Simulation summary

Within r2SCAN+rVV10, the band of the Si-O stretch of OH bonded to Hf and Si (mixed with the motion of the slab's own bonds; bend of OH bonded to Si; 2 modes per cell) at the reacting site after the step O-HfCl3* + N2H4 → O-HfCl2(NHNH2)* + HCl (earlier: HfCl4 binds at O-H and loses Cl as HCl) on α-cristobalite SiO2(101) with 4.9 single silanols per nm² (1.6 nm² cell) (remark: the product may have lower forms) is found to have an average length of the stretching bonds of 1.670 Å and a bond-parallel Cartesian force constant k∥ between the two bonded atoms of 19.5 eV/Å².